| Formula | Space group | System | Functional | Sulfur–silicon distance for the 4 closest silicon neighbors [angstrom] | S–Si bond-stretching stiffness for each of the 4 Si atoms closest to S [eV/Å²] |
|---|---|---|---|---|---|
| 3C-SiC | F-43m | S on C's site, charge +2 | hybrid DFT (HSE06) | 2.17 | 9.2 |